Computed values

1. PtGe₂ in Pnnm: optB86b-vdW electronic density of states near the Fermi level (within about 0.2 eV) 0.381 states/eV per atom
2. La₂CuAuZn₄Ge₂ in Amm2: PBEsol ρ_calc 8.303 g/cm^3, average distance from each atom to its closest neighbor 2.594 angstrom, a 5.967 angstrom, b 5.968 angstrom, lattice constant c 10.62 angstrom, mean separation ⟨d⟩ between gold and its 5 closest neighbors 2.567 angstrom